With r²SCAN + transition-state theory with a kT/h prefactor, we obtain for an O vacancy near the interface of amorphous Hf0.5Zr0.5O2 on amorphous SiO2 (1.9 Å into the amorphous SiO2 from interface 1, total charge 0, reaction: Si-Si + H2 → Si-H + H-Si) (remark: one path at one site in one model; may include a change elsewhere in the stack; not checked against measurements) a base-10 logarithm of the zero-point-corrected forward rate in s⁻¹ at 125 °C of -21.4, a base-10 logarithm of the zero-point-corrected forward rate in s⁻¹ at 400 °C of -7.2, a log10(k_rev/s⁻¹) with zero-point energy correction at 125 °C of -11.8 and a log10(k_rev/s⁻¹) with zero-point energy correction at 400 °C of -1.5.
Calculations on near-interface N vacancy in HfO2/GaN(0001) (4.1 Å into the GaN from interface 1, the Ga face, (0001), of GaN against HfO2, total charge +2, reaction: H in the N vacancy → the vacancy + H on a nearby anion) with r²SCAN + transition-state theory with a kT/h prefactor (remark: one path at one site in one model; not checked against measurements) yield a base-10 logarithm of the zero-point-corrected forward rate in s⁻¹ at 125 °C of -16.1, a base-10 logarithm of the zero-point-corrected forward rate in s⁻¹ at 400 °C of -4.0, a log10(k_rev/s⁻¹) with zero-point energy correction at 125 °C of -0.1 and a log10(k_rev/s⁻¹) with zero-point energy correction at 400 °C of 5.4.
With r²SCAN+rVV10 + transition-state theory with a kT/h prefactor, we obtain for an O vacancy near the interface of orthorhombic HfO2(100) on amorphous SiO2 (5.0 Å into the amorphous SiO2 from interface 1, total charge 0, reaction: Si-Si + H2O → Si-OH + H-Si) (remark: one path at one site in one model; may include a change elsewhere in the stack; the start differs between HSE06 and r2SCAN; not checked against measurements) a base-10 logarithm of the zero-point-corrected forward rate in s⁻¹ at 125 °C of -1.9 and a base-10 logarithm of the zero-point-corrected forward rate in s⁻¹ at 400 °C of 4.4.
Calculations on a Si dangling bond (backed by two Ge and one O) near the interface of HfO2/SiO2 on Si0.75Ge0.25(001) strained to Si (0.4 Å into the Si0.75Ge0.25 from interface 4, the lower (001) face of Si0.75Ge0.25 against SiO2, total charge +1, reaction: Si-H → H in one of that atom's back bonds) with HSE06 + transition-state theory with a kT/h prefactor (remark: one path at one site in one model; a carrier stays in the bands, so the reacting atoms have another charge; this method missed its lab check) yield a base-10 logarithm of the zero-point-corrected forward rate in s⁻¹ at 125 °C of -11.4 and a base-10 logarithm of the zero-point-corrected forward rate in s⁻¹ at 400 °C of -1.3.
With r²SCAN + transition-state theory with a kT/h prefactor, we obtain for a C3≡Si• dangling bond near the SiO2/4H-SiC polar-face interfaces, model 3 (0.6 Å into the 4H-SiC from interface 1, the Si face, (0001), of 4H-SiC against SiO2, total charge 0, reaction: Si-H → bare Si + H on a nearby anion) (remark: one path at one site in one model; the same calculation in HSE06 missed its lab check) a base-10 logarithm of the zero-point-corrected forward rate in s⁻¹ at 125 °C of -27.8 and a base-10 logarithm of the zero-point-corrected forward rate in s⁻¹ at 400 °C of -11.0.
Calculations on a Ge dangling bond (backed by two Si and one Ge) near the interface of SiO2 on relaxed Si0.5Ge0.5(001) (0.9 Å into the Si0.5Ge0.5 from interface 1, total charge 0, reaction: Ge-H + H2O → Ge-OH + H2) with HSE06 + transition-state theory with a kT/h prefactor (remark: one path at one site in one model; not checked against measurements) yield a base-10 logarithm of the zero-point-corrected forward rate in s⁻¹ at 125 °C of -12.5, a base-10 logarithm of the zero-point-corrected forward rate in s⁻¹ at 400 °C of -1.9, a log10(k_rev/s⁻¹) with zero-point energy correction at 125 °C of 3.0 and a log10(k_rev/s⁻¹) with zero-point energy correction at 400 °C of 7.3.